{"compound": "CdSn2Te3", "space_group": "P-3m1, #164", "system": "(01-13) surface", "method": "r2SCAN+rVV10", "E_surf [J m⁻²]": 0.39}
{"compound": "InSnTe2", "space_group": "R-3m", "system": "(0001) surface", "method": "r2SCAN+rVV10", "E_surf [J m⁻²]": 0.39}
{"compound": "LaAg", "space_group": "Pm-3m, #221", "system": "(110) surface", "method": "DFT (LDA)", "E_surf [J m⁻²]": 0.88}
{"compound": "Pd5GaP", "space_group": "P4/mmm, #123", "system": "(101) surface", "method": "DFT (r2SCAN)", "E_surf [J m⁻²]": 1.47}
{"compound": "Mn2Ti3O8", "space_group": "P4332, #212", "system": "(110) surface", "method": "DFT (r2SCAN)", "E_surf [J m⁻²]": 0.90}
{"compound": "CdIn4P4S", "space_group": "R3m, #160", "system": "(11-23) surface", "method": "DFT (r2SCAN)", "remark": "may be polar", "E_surf [J m⁻²]": 0.82}
{"compound": "Hf3Ta2Ge3", "space_group": "P63/mcm, #193", "system": "(11-22) surface", "method": "DFT-PBEsol", "E_surf [J m⁻²]": 2.18}
{"compound": "Na6MgTi3Si2O8(PO4)4", "space_group": "P1, #1", "system": "(110) surface", "method": "r2SCAN+rVV10", "remark": "may be polar", "E_surf [J m⁻²]": 0.95}
{"compound": "La5Sb3", "space_group": "P63/mcm, #193", "system": "(11-20) surface", "method": "DFT (r2SCAN)", "E_surf [J m⁻²]": 0.90}
{"compound": "MnRh4In3", "space_group": "P4/mmm", "system": "(112) surface", "method": "r2SCAN+rVV10", "E_surf [J m⁻²]": 1.86}
{"compound": "MnSn2Te4", "space_group": "R-3m", "system": "(0001) surface", "method": "r2SCAN+rVV10", "E_surf [J m⁻²]": 0.16}
{"compound": "Li2Cu3Ga", "space_group": "R-3m", "system": "(10-11) surface", "method": "DFT (r2SCAN)", "E_surf [J m⁻²]": 1.13}
{"compound": "W2Mn3Si", "space_group": "P63/mmc, #194", "system": "(11-22) surface", "method": "DFT (r2SCAN)", "E_surf [J m⁻²]": 2.59}
{"compound": "Sr7W4O19", "space_group": "C2/m, #12", "system": "(001) surface", "method": "r2SCAN+rVV10", "E_surf [J m⁻²]": 0.95}
{"compound": "Nb5B6", "space_group": "Cmmm, #65", "system": "(131) surface", "method": "DFT (r2SCAN)", "E_surf [J m⁻²]": 2.89}
{"compound": "NiTa2O6", "space_group": "P42/mnm", "system": "(110) surface", "method": "r2SCAN+U", "E_surf [J m⁻²]": 1.09}